Simulation summary

Crystal & Space group & Theory & Remark & Net magnetic moment [μB/atom] \\
\hline
X2-Sc₂SiO₅ & C2/c & r2SCAN & - & 0.00 \\
orthorhombic zirconium zinc oxide (Zr₄ZnO₂) & Cmcm & r2SCAN & - & 0.00 \\
monoclinic intermetallic Sc₅Co₂ & C2/c & r2SCAN & - & 0.00 \\
tetragonal Zn₂SnGeAs₄ & I4̄ & HSE06 & - & 0.00 \\
YCr(BO3)2 & R-3 & r²SCAN+rVV10 & the magnetic order is undecided & 0.00 \\
monoclinic strontium platinum arsenide (SrPt₂As₂) & P2₁/c & r²SCAN+rVV10 & - & 0.00 \\
rhombohedral calcium lutetium oxide (Ca₃Lu₄O₉) & R3 & r²SCAN+rVV10 & - & 0.00 \\
hexagonal NaHg₂O₂I & P6₂22 & r²SCAN+rVV10 & - & 0.00 \\
tetragonal sodium zirconium sulfide (Na₄ZrS₄) & P4₂/nmc & r²SCAN+rVV10 & - & 0.00 \\
Ti5Te4 & I4/m & r²SCAN+rVV10 & - & 0.00 \\
Hf3Pd2In3 & P-62m & r2SCAN & - & 0.00 \\
tetragonal hafnium gallium antimonide (Hf₂GaSb₃) & P4̄m2 & r²SCAN+rVV10 & - & 0.00 \\
tetragonal intermetallic YCu₂Ga₂ & P4/nmm & r2SCAN & - & 0.00 \\
orthorhombic ordered CdTe₀.₂Se₀.₈ & Imm2 & r²SCAN+rVV10 & - & 0.00 \\
tetragonal ordered ZnTe₀.₂S₀.₈ & I4̄m2 & r²SCAN+rVV10 & - & 0.00 \\
Sr24CrHf5O36 & P-3 & r²SCAN0 & the magnetic order is undecided & 0.03 \\